crystal, symmetry, case, method, ΔEf [eV]
Nb2CN, Cmc21, "neutral Nb vacancy, 32-atom cell, from the pure elements", DFT (r2SCAN), 4.24